Cd3Zn2Se3TeS [No. 8] by GGA-PBEsol -> hole effective mass (harmonic mean over directions) 0.484 mₑ
In2B3N5 [No. 119], external pressure of 4 GPa by TASK (remark: doubtful) -> hole effective mass (harmonic mean over directions) 0.525 mₑ
LiCa2AgCl6 [No. 146], ε_biax = +1% in the (0001) plane by rSCAN -> hole effective mass (harmonic mean over directions) 3.597 mₑ
Ca2TeF2 [No. 164] by HSE (remark: doubtful) -> hole effective mass (harmonic mean over directions) 0.571 mₑ